DFT results

formula; space group; case; method; result
Ca₃AuSn₂; P4/mmm; Au-197 Mossbauer data; r2SCAN meta-GGA; "Au quadrupole splitting 1.21 mm/s; principal EFG component Vzz at the Au site 11.4 ×10²¹ V/m²; η of the EFG at Au 0.00"
Mg₇Au₂; P3̄m1; Au-197 Mossbauer data; r2SCAN meta-GGA; "Au quadrupole splitting 0.98 mm/s; principal EFG component Vzz at the Au site 9.28 ×10²¹ V/m²; η of the EFG at Au 0.00"
PbAlIrO₆; P3̄1c; Ir-193 Mossbauer data; r2SCAN meta-GGA; "Ir quadrupole splitting 1.88 mm/s; principal EFG component Vzz at the Ir site 12.2 ×10²¹ V/m²; η of the EFG at Ir 0.00"
Y₃Au₂Zn₂Si₄; Immm; Au-197 Mossbauer data; r2SCAN meta-GGA; "Au quadrupole splitting 1.69 mm/s; principal EFG component Vzz at the Au site 15.8 ×10²¹ V/m²; η of the EFG at Au 0.30"
Sr₅Au₂; C2/c; Au-197 Mossbauer data; r2SCAN meta-GGA; "Au quadrupole splitting -1.21 mm/s; principal EFG component Vzz at the Au site -10.1 ×10²¹ V/m²; η of the EFG at Au 0.90"
Zr₅Fe₂Au; I4/mcm; Au-197 Mossbauer data; r2SCAN meta-GGA; "Au quadrupole splitting 1.02 mm/s; principal EFG component Vzz at the Au site 9.58 ×10²¹ V/m²; η of the EFG at Au 0.11"
RhIrCu; P4/nmm; Ir-193 Mossbauer data; r2SCAN meta-GGA; "Ir quadrupole splitting -0.17 mm/s; principal EFG component Vzz at the Ir site -1.11 ×10²¹ V/m²; η of the EFG at Ir 0.00"
AuScS₂; R3̄m; Au-197 Mossbauer data; r2SCAN meta-GGA; "Au quadrupole splitting -5.00 mm/s; principal EFG component Vzz at the Au site -47.1 ×10²¹ V/m²; η of the EFG at Au 0.00"
SrPdAuGe₂; I4̄m2; Au-197 Mossbauer data; r2SCAN meta-GGA; "Au quadrupole splitting 0.50 mm/s; principal EFG component Vzz at the Au site 4.68 ×10²¹ V/m²; η of the EFG at Au 0.00"
V₅Cr₄Ir; P4/mmm; Ir-193 Mossbauer data; r2SCAN meta-GGA; "Ir quadrupole splitting -1.71 mm/s; principal EFG component Vzz at the Ir site -11.1 ×10²¹ V/m²; η of the EFG at Ir 0.00"
La₂AuGa₇; P4mm; Au-197 Mossbauer data; r2SCAN meta-GGA; "Au quadrupole splitting -0.12 mm/s; principal EFG component Vzz at the Au site -1.13 ×10²¹ V/m²; η of the EFG at Au 0.00"
KAuSe₅; Ibam; Au-197 Mossbauer data; r²SCAN+rVV10; "Au quadrupole splitting -4.54 mm/s; principal EFG component Vzz at the Au site -42.7 ×10²¹ V/m²; η of the EFG at Au 0.07"
La2IrSi3; P6/mmm; 193Ir Mössbauer spectrum; r2SCAN meta-GGA; "Ir quadrupole splitting 6.75 mm/s; principal EFG component Vzz at the Ir site 43.8 ×10²¹ V/m²; η of the EFG at Ir 0.00"
Mg₄PtAu; R3̄m; Au-197 Mossbauer data; r2SCAN meta-GGA; "Au quadrupole splitting 0.10 mm/s; principal EFG component Vzz at the Au site 0.95 ×10²¹ V/m²; η of the EFG at Au 0.00"
La2AuZn3; Pmm2; 197Au Mössbauer spectrum; r2SCAN meta-GGA; "Au quadrupole splitting 4.86 mm/s; principal EFG component Vzz at the Au site 45.5 ×10²¹ V/m²; η of the EFG at Au 0.22"
Sc4IrAu2; R-3m; 197Au Mössbauer spectrum; r2SCAN meta-GGA; "Au quadrupole splitting -0.15 mm/s; principal EFG component Vzz at the Au site -1.39 ×10²¹ V/m²; η of the EFG at Au 0.00"
Mg₈IrBi₂; C2/m; Ir-193 Mossbauer data; r2SCAN meta-GGA; "Ir quadrupole splitting 0.35 mm/s; principal EFG component Vzz at the Ir site 2.28 ×10²¹ V/m²; η of the EFG at Ir 0.10"
Ba₆PdAu; P3̄1c; Au-197 Mossbauer data; r2SCAN meta-GGA; "Au quadrupole splitting 0.20 mm/s; principal EFG component Vzz at the Au site 1.90 ×10²¹ V/m²; η of the EFG at Au 0.00"
Fe₂IrB; Cmcm; Ir-193 Mossbauer data; r2SCAN meta-GGA; "Ir quadrupole splitting -0.55 mm/s; principal EFG component Vzz at the Ir site -3.31 ×10²¹ V/m²; η of the EFG at Ir 0.65"
Sr₂Pt₄AuGe₃; P4̄m2; Au-197 Mossbauer data; r2SCAN meta-GGA; "Au quadrupole splitting 0.55 mm/s; principal EFG component Vzz at the Au site 5.21 ×10²¹ V/m²; η of the EFG at Au 0.00"
BaYAuSe₃; Pnma; Au-197 Mossbauer data; r²SCAN+rVV10; "Au quadrupole splitting 0.78 mm/s; principal EFG component Vzz at the Au site 7.32 ×10²¹ V/m²; η of the EFG at Au 0.18"
BaCa3Ir; P63/mmc; 193Ir Mössbauer spectrum; r2SCAN meta-GGA; "Ir quadrupole splitting -3.22 mm/s; principal EFG component Vzz at the Ir site -20.9 ×10²¹ V/m²; η of the EFG at Ir 0.00"
YbHfIr2; P4/mmm; 193Ir Mössbauer spectrum; r2SCAN meta-GGA; "Ir quadrupole splitting 0.81 mm/s; principal EFG component Vzz at the Ir site 5.23 ×10²¹ V/m²; η of the EFG at Ir 0.00"
RuIr₂; Immm; Ir-193 Mossbauer data; r2SCAN meta-GGA; "Ir quadrupole splitting 0.11 mm/s; principal EFG component Vzz at the Ir site 0.73 ×10²¹ V/m²; η of the EFG at Ir 0.28"